- CuPdRhZr (space group Pmmm): PET-OMat-S (machine-learned potential) formation enthalpy -0.65 eV/atom
- GaInIr2Ca4N2 (space group I4/mmm): LDA average volume per atom 18.3 Å3/atom
- Bi4SOSe2Cl4 (space group Cm): rVV10 effective mass of electrons 0.52 m₀
- Au2Cs3Br (space group Immm): r2SCAN longest Br bond length in the first coordination shell 3.643 Å
- Cd6S5Se (space group P3m1): OFR2 hole conductivity effective mass (directional harmonic mean) 0.393 m₀
- Hf4O (space group Pm-3m): HSE06 Poisson's ratio (Hill) 0.235, vL (polycrystal) 4.521 km s⁻¹, transverse elastic wave velocity in the polycrystal 2.661 km s⁻¹, elastic-constant Debye temperature TD 332.9 K
- NbAuAl2 (space group P4/mmm): r2SCAN+SOC formation enthalpy -0.48 eV/atom
- Ta4Ti3ZrSi4 (space group I4mm): HSE06 D(E) averaged from about 0.4 eV below to about 0.4 eV above EF 0.366 states/eV per atom, highest zone-center phonon frequency of the computed cell 413.1 cm⁻¹, alloy formation enthalpy from the P4/nmm parent compounds ZrTaSi and TiTaSi 14.89 meV atom⁻¹
- AuPt5 (space group P4/mmm), (001) plane strained biaxially by +1.2%: r2SCAN lattice parameter a 2.826 Å, unit-cell edge length c 11.81 Å, D_calc 20.63 g/cm3, average nearest-neighbor distance 2.781 Å, shortest Pt–neighbor distance in the first coordination shell 2.768 Å, longest Pt bond length in the first coordination shell 2.873 Å
- CuLiTe (space group F-43m): SG4 (remark: without LO-TO splitting) ω_max(Γ) 321 cm⁻¹
- SnCdS3 (space group R-3): r2SCAN+D3(BJ) lowest zone-centre optic mode frequency (negative when imaginary) 46.95 cm⁻¹
- Zn3Zr2Ge (space group Pmm2): HSE12s calculated bandgap 0.00 eV
- Zn4MgO5 (space group I-4m2): HSE06 calculated bandgap 2.79 eV [experimental value: Zn0.8Mg0.2O (alloy, wurtzite, P63mc): optical gap 3.75 eV (film, 300 K, nominal composition, Mg fraction 0.1725 by EDX, Tauc plot of absorption)]
- Pt2Mo2Ti3Hf (space group I4mm), (110) plane strained biaxially by +2.4%: PET-OMat-S (machine-learned potential) average volume per atom 16.7 Å3/atom
- Ag2BeGeTe3Se (space group P1), keeping the BeAg2SnTe3Se lattice: r2SCAN (remark: without LO-TO splitting) ω_max(Γ) 411 cm⁻¹
- AlAuS2 (space group R-3m): PET-MAD-S 1.6 (machine-learned potential) (remark: without LO-TO splitting) ω_max(Γ) 482 cm⁻¹